DFT results

Formula  Symmetry  System  Theory  Remark  Formation energy E_f [eV]
Al5 Ga2 In1 P8  Pm, no. 6  neutral Al_Ga (site 1 of 2), 32-atom cell, from the pure elements  r2SCAN  -  -0.47
As3 Cu4 Ge1 Sr2  P-4m2, no. 115  neutral N_i, 30-atom cell, from the pure elements  PBEsol  -  0.92
Ag1 Au6 Zr1  C2/m, no. 12  neutral V_Zr, 32-atom cell, from the pure elements  HSE06  doubtful: it includes the strain energy of another functional's geometry  2.78
Cu7 Y3 Zn2  C2/m, no. 12  neutral V_Y (16-fold site), 36-atom cell, from the pure elements  PBEsol  -  1.73
S7 Ta2 Te1 W2  P3m1, no. 156  neutral V_S (site 5 of 7), 36-atom cell, from the pure elements  rVV10  -  2.95
BaTeI  C2/m  neutral I vacancy, 30-atom cell, from the pure elements  PET-MAD-S 1.6 (machine-learned potential)  -  2.49
SrScCuSeTe2  Cmcm  neutral Sc-on-Sr antisite, 36-atom cell, from the pure elements  PBEsol  -  1.99
Al2 Ga3 In3 Sb8  Cm, no. 8  neutral F_i, 48-atom cell, from the pure elements  r2SCAN+D4+SOC  doubtful: it includes the strain energy of another functional's geometry  -2.68
Ac1 Bi1 K2 Se4  P2/m, no. 10  neutral Se_i, 32-atom cell, from the pure elements  PBEsol  -  0.56
C1 Hf1 N3 Zr3  Pm-3m, no. 221  neutral V_N, 32-atom cell, from the pure elements  AM05  doubtful: it includes the strain energy of another functional's geometry  3.41
In2 O1 Sc6  Fm-3m, no. 225  neutral V_Sc, 36-atom cell, from the pure elements  PBEsol  -  1.45
Ni1 Pd3  P4/mmm, no. 123  neutral N_i, 32-atom cell, Pd-rich  PBEsol  -  0.74
Ac1 Br1 O1  P4/nmm, no. 129  neutral V_O, 24-atom cell, from the pure elements  HSE06  doubtful: it includes the strain energy of another functional's geometry  6.71
K1 Na1 O4 Zn3  Cm, no. 8  neutral V_O (next to 3 Zn), 27-atom cell, from the pure elements  SevenNet-l3i5 (machine-learned potential)  -  3.71
Ni1 Pd2  I4/mmm, no. 139  neutral V_Ni, 27-atom cell, Pd-rich  SevenNet-0 (machine-learned potential)  -  0.60
La2 Ru1 Si1  R3m, no. 160  neutral B_i, 28-atom cell, from the pure elements  SG4  doubtful: it includes the strain energy of another functional's geometry  0.77
Br1 In1 O4 Sb2  P4/mmm, no. 123  neutral V_Br, 32-atom cell, from the pure elements  SevenNet-0 (machine-learned potential)  -  1.26
Pd2NiSe4  Imma  neutral Ni vacancy, 28-atom cell, from the pure elements  r2SCAN+rVV10  -  2.06
Mg1 Te7 Zn6  R3m, no. 160  neutral V_Te (site 3 of 7), 42-atom cell, from the pure elements  MACE-MPA-0 (machine-learned potential)  -  3.33
Sr2TlSbO6  R-3  neutral H interstitial, 30-atom cell, from the pure elements  MACE-MPA-0 (machine-learned potential)  -  -0.80
TiRuAl5  P4/mmm  neutral Ru-on-Al antisite (11-fold site), 28-atom cell, from the pure elements  r2SCAN  -  0.71
C1 N3 Ti8  P-4m2, no. 115  neutral V_Ti (site 3 of 4), 24-atom cell, from the pure elements  mBEEF  doubtful: it includes the strain energy of another functional's geometry  4.52
N1 O2 Ti6  P-31m, no. 162  neutral O_i, 27-atom cell, from the pure elements  SCAN+rVV10  doubtful: it includes the strain energy of another functional's geometry  -5.21
Rh5PtAl6  Cmmm  neutral Al vacancy (next to 6 Al, 1 Pt and 7 Rh), 36-atom cell, from the pure elements  r2SCAN  -  2.33
Cu2 F2 H3 K1 O8 P2  C2/m, no. 12  neutral V_O (site 2 of 3), 36-atom cell, from the pure elements  PBEsol  -  3.93
Co1 Fe2 Ga1  P4/mmm, no. 123  neutral N_i, 32-atom cell, from the pure elements  PET-OMat-S (machine-learned potential)  -  -0.32
Ga1 In7 S4 Se4  P1, no. 1  neutral V_In (site 2 of 7), 32-atom cell, from the pure elements  PET-OMat-S+D3(BJ) (machine-learned potential)  -  2.20
Ag2 Ru1 Sc3  P4/mmm, no. 123  neutral V_Ru, 24-atom cell, from the pure elements  SG4  doubtful: it includes the strain energy of another functional's geometry  1.98
N5 Nb7 Ta1  Amm2, no. 38  neutral V_Nb (site 4 of 4), 26-atom cell, from the pure elements  HSE06  doubtful: it includes the strain energy of another functional's geometry  2.54
SrLaGa2  P-1  neutral Ga interstitial, 32-atom cell, from the pure elements  r2SCAN  -  0.37
Pb7 S5 Se2  P-1, no. 2  neutral V_Se, 28-atom cell, from the pure elements  r2SCAN+SOC  doubtful: it includes the strain energy of another functional's geometry  2.04
Al1 In5  Fmmm, no. 69  neutral V_In (10-fold site), 24-atom cell, In-rich  LDA  doubtful: it includes the strain energy of another functional's geometry  0.54